Simulation summary

compound, symmetry, case, theory, result
sulvanite-type Cu3TaS4, "P-43m, cubic", neutral sulfur vacancy defect, r2SCAN, change of the net moment by a vacancy 0.00 μB
Sr2MnZn2As2O2, "I4/mmm, tetragonal", (107) slab, r2SCAN, work function 2.71 eV
NaV3O8, "P2_1/m, monoclinic", -, a fit to the RPA's screening (on r2SCAN's bands), inverse range of the screening 1.30 Å⁻¹
CrTe5, "P2/m, monoclinic", -, r2SCAN+rVV10, density 6.54 g/cm³; cohesive energy 2.85 eV/atom; states at Fermi level 0.22 per eV per atom
BaPt2SnBi, "P2_1/m, monoclinic", -, r2SCAN, bulk modulus 85 GPa
Pd3Sb, "Pmmn, orthorhombic", (021) slab, r2SCAN, work function 4.75 eV
NiRu, "P4/mmm, tetragonal", -, r2SCAN, energy of formation 0.19 eV per atom
Nb8Os, "I4/mmm, tetragonal", -, r2SCAN, density 9.87 g/cm³; energy above competing phases 12 meV/atom; cohesive energy 6.76 eV/atom; states at Fermi level 0.93 per eV per atom
HfZrIr, "Fmmm, orthorhombic", (011) slab, r2SCAN, work function 3.89 eV
ScTi9N9, "P-1, triclinic", -, PBEsol, net moment 0.00 μB per atom
TiCd, "P4/nmm, tetragonal", face: (0 0 1), PBEsol, share of the equilibrium shape on {001} 24.4 %
ordered Mg0.75Cd0.25Te, "P-43m, cubic", interstitial hydrogen atom, "r2SCAN+rVV10, against HSE06's band edges", "defect's deepest level, from the nearer band edge 1.28 eV; defect's donor level, below the conduction-band bottom 1.47 eV; defect's acceptor level, above the valence-band top 1.28 eV; formation energy of interstitial H⁺ at the valence-band top 0.83 eV"